DFT results

MgCdGe2As4 (I-4) by r2SCAN+rVV10 (remark: without LO-TO splitting) -> highest phonon wavenumber at q = 0 (without LO–TO splitting) 299 1/cm
LaNi2B2C (I4/mmm, No. 139) by DFT-r2SCAN (remark: without LO-TO splitting) -> highest phonon wavenumber at q = 0 (without LO–TO splitting) 1258 1/cm
K8Bi2Se (Immm) by r2SCAN+rVV10 (remark: without LO-TO splitting) -> highest phonon wavenumber at q = 0 (without LO–TO splitting) 157 1/cm
NaCdSbS3 (C2/c, No. 15) by DFT-r2SCAN (remark: without LO-TO splitting) -> highest phonon wavenumber at q = 0 (without LO–TO splitting) 337 1/cm
Rb2AgVSe4 (Fddd) by r2SCAN+rVV10 (remark: without LO-TO splitting) -> highest phonon wavenumber at q = 0 (without LO–TO splitting) 370 1/cm
YMnCrO6 (P-31c, No. 163) by r2SCAN+U (remark: has imaginary modes; without LO-TO splitting) -> highest phonon wavenumber at q = 0 (without LO–TO splitting) 743 1/cm
KCaBe2(BO3)2F (P-31c, No. 163) by DFT-r2SCAN (remark: without LO-TO splitting) -> highest phonon wavenumber at q = 0 (without LO–TO splitting) 1270 1/cm
FeOF (P42/m, No. 84) by r2SCAN+U (remark: without LO-TO splitting) -> highest phonon wavenumber at q = 0 (without LO–TO splitting) 715 1/cm